Compound; Case; Functional; Remark; Result
an O vacancy with added F near the interface of HfO2/SiO2 on Si(001); 0.1 Å into the amorphous SiO2 from interface 1, the upper (001) face of Si against SiO2; DFT-r2SCAN; "one site in one model; the same calculation in HSE06 missed its lab check"; (+1/-1) charge transition level above the Si VBM 0.60 eV
V_Si near the Si₂N₂O/Si(001) interface; depth 0.9 Å in Si (interface 1), 2 N + 2 Si coordination; HISS; "one site in one model; one charge is only metastable; a nearby site is lower; a lower state of another sort isn't counted; includes a wider rearrangement of the stack; its rebonding leaves an atom further out short of a bond; not converged with the cell's size; the same calculation in HSE06 missed its lab check"; (-2/-3) charge transition level above the Si VBM 1.65 eV
interstitial O near the Si(110)/SiO₂ interface; 1.7 Å into Si from interface 1, 2 Si bonds at q = 0, 2 Si bonds at q = -2; DFT-r2SCAN; "one site in one model; a metastable level in HSE06; its rebonding leaves an atom further out short of a bond; its depth differs with its charge; the same calculation in HSE06 missed its lab check"; (-1/-2) charge transition level above the Si VBM 0.72 eV
an O vacancy near the interface of ZrO2/SiO2 on Si(001); 0.8 Å into the amorphous SiO2 from interface 3, the second interface of SiO2 with ZrO2, at a site bonded to 1 Si + 2 Zr; HISS; "one site in one model; a metastable level in HSE06; a nearby site is lower; a lower state of another sort isn't counted; the same calculation in HSE06 missed its lab check"; (+1/0) charge transition level above the Si VBM 0.64 eV
V_Si near the Si₃N₄/Si(001) interface; 3.8 angstroms inside the silicon from interface 1; TASK; "one site in one model; the defect moves or rebonds away from this site; includes a wider rearrangement of the stack; the carrier is trapped on other atoms nearby; its rebonding leaves an atom further out short of a bond; the same calculation in HSE06 missed its lab check"; (0/-1) charge transition level above the Si VBM 0.49 eV
N_Si in the vicinity of the Si₄O₅N₂/Si(001) interface; 7.3 angstroms inside the silicon from interface 1; DFT-r2SCAN; "one site in one model; the same calculation in HSE06 missed its lab check"; (0/-1) charge transition level above the Si VBM 0.67 eV
a Si vacancy near the interface of Al2O3 on Si(001); 8.6 Å into the Si from interface 2, the lower (001) face of Si against Al2O3, at a site bonded to 4 Si; DFT-r2SCAN; "one site in one model; one charge is only metastable; a nearby site is lower; a lower state of another sort isn't counted; the same calculation in HSE06 missed its lab check"; (+2/+1) charge transition level above the Si VBM -0.40 eV
Hf_Si in the vicinity of the HfO₂/Si(001) interface; 8.1 Å into the Si from interface 2, the lower (001) face of Si against HfO2, at a site bonded to 4 Si; TASK; "one site in one model; one charge is only metastable; includes a wider rearrangement of the stack; its depth differs with its charge"; "(+2/+1) charge transition level above the Si VBM -0.21 eV; (+2/0) charge transition level above the Si VBM -0.42 eV; (+1/0) charge transition level above the Si VBM -0.63 eV"
O-vacancy–H complex near the interface of Hf₀.₅Zr₀.₅O₂ on SiO₂ on Si(001); 0.1 Å into the amorphous SiO2 from interface 2, the first interface of SiO2 with Hf0.5Zr0.5O2; HISS; "one site in one model; one charge is only metastable; the passivant doesn't stay bonded at the defect; its depth differs with its charge; the same calculation in HSE06 missed its lab check"; "(+3/+1) charge transition level above the Si VBM -0.36 eV; (+2/+1) charge transition level above the Si VBM -1.54 eV"